RPBE ΔSCF on r2SCAN+rVV10 geometries predicts that a surface Co atom (bonded to 9 Co, and to C of the adsorbate; level with the adsorbate-free surface's top heavy atom; one of 2 alike) beside intact adsorbed Mo(C6H6)2 on bare Co(0001) (coverage 1.19 per nm²) (remark: its lab check passed, but had no case like this; partly dissociated, with a bond stretched by over 18%; about the mean of a spin-split line) has a Co 2p3/2 chemical shift referenced to the substrate's own Co 2p3/2 line of -0.16 eV.